Computed values

Calculations on Mn₂SiTi (space group Fm3̄m, cubic) with DFT (r2SCAN) yield a maximum atomic magnetic moment μ_max of 1.34 μ_B, a Js of 0.49 T and a modulus of the electron spin polarization P(EF) of 100 %. With harmonic phonons in HSE06 (as a correction to r2SCAN's), we obtain for BO₄V (space group I4̄, tetragonal) (element: V) a lowest zone-center optical phonon frequency (HSE06, imaginary shown as negative) of 94 cm⁻¹, an ω_max(Γ) (HSE06, no LO-TO splitting) of 1123 cm⁻¹, a minimum phonon frequency over cell-doubling q-points from HSE06 (negative values denote imaginary frequencies) of -10 cm⁻¹ and a highest HSE06 phonon frequency of 1179 cm⁻¹.